CaNi4In in F-43m, no. 216 / PBE / E_form -0.20 eV/atom
K4LiMg3H12 in Im-3m, no. 229 / r2SCAN / E_form -0.24 eV/atom
Co2Mn3F10 in C2 / r2SCAN+U / theoretical density 4.22 g/cc / E_hull (compound itself excluded from the hull) 19 meV per atom
lead fluoroberyllate in P4/n, no. 85 / r2SCAN+rVV10 / E_form -3.07 eV/atom
RbK3Cl4 in I4/m / r2SCAN+rVV10 / magnetization M 0.00 μB/atom
TaNi6Ga in P4/mmm, no. 123 / r2SCAN / E_form -0.34 eV/atom
K2TiP2 in I-42d, no. 122 / DD-r2SCANH / theoretical electronic band gap 1.33 eV
Ni2CoAlSe4 in P1, no. 1 / r2SCAN / theoretical density 5.17 g/cc / atomization energy per atom 3.94 eV/atom / DOS at E_F 0.196 per eV per atom